First-principles data

bare alpha-Al₂O₃(0001), ligand transfer O* + COF2 → O-COF* + F*, which hands F to a top Al atom (originally bonded to 3 O), 1.37 nm² cell
functional: r2SCAN+rVV10
remark: the saddle covers only a later part of the step
F-Al separation at the saddle point (bond formed in the reaction): 1.99 Å
C-O separation at the saddle point (bond formed in the reaction): 1.37 Å
C-F separation at the saddle point (bond broken in the reaction): 1.64 Å
lower bound on the imaginary frequency of the first-order saddle point: 200 cm^-1